Simulation summary

W₄Te₃S₅, two-dimensional (2D) nanosheet, biaxial strain ε∥ = -0.75% / WC / DOS near EF (about ±0.2 eV): 0.252 states/eV per atom
gallium carbide Ga₄C [R-3m] / LAK / DOS near EF (about ±0.4 eV): 0.178 states/eV per atom
rock-salt PbTe [Fm-3m] / HSE06 / theoretical bandgap energy: 1.09 eV [expt.: band gap = 0.31 eV (rock salt, 300 K)]
Ba4FeNiO8 [Pc], +2.25% biaxial strain in the (001) plane / HSEsol / net magnetization: 0.43 μB/atom